According to r2SCAN0, Ba$_{4}$SnGe$_{3}$O$_{12}$ (space group P1) has a theoretical minimum vertical band gap of 5.808 eV.

At the HSE06 level, CdZnTe2 (space group Pna21) (-3.6% uniaxial strain along [001]) shows a theoretical minimum vertical band gap of 1.882 eV.

According to PBE0, zincblende CuCl has a theoretical minimum vertical band gap of 2.376 eV. As measured, it has a band gap of 3.4 eV (direct).

At the SCC-DFTB+LJ (tight binding) level, C7H8S (space group P21) shows a theoretical minimum vertical band gap of 4.449 eV.

At the HSE06 level, SrPO$_{3}$ (space group I4/mmm) shows a theoretical minimum vertical band gap of 3.499 eV and a median photon energy of the optical transitions of 8.646 eV.

According to TASK, Ag$_{3}$NbSe$_{3}$Te (space group R3m) has a theoretical minimum vertical band gap of 2.060 eV.

According to HSE06, Si4Ge3Sn (space group Amm2) (at 2 GPa) has a theoretical minimum vertical band gap of 0.727 eV.

According to r2SCAN, Cu$_{2}$ZnSiS$_{2}$Se$_{2}$ (space group Fmm2) (under 8 GPa pressure) has a theoretical minimum vertical band gap of 1.616 eV.

At the r2SCAN level, SrSnS$_{3}$ (space group Cmcm) shows a theoretical minimum vertical band gap of 0.604 eV.

According to HSE06+D3, C$_{18}$Br$_{2}$F$_{10}$N$_{2}$S$_{2}$ (space group P2$_{1}$/c) has a theoretical minimum vertical band gap of 3.217 eV.

At the HSE06 level, LiCoC4O4 (space group I-4m2) shows a theoretical minimum vertical band gap of 4.790 eV.

According to TASK, Sb4N6Se (space group Pnnm) has a theoretical minimum vertical band gap of 1.045 eV.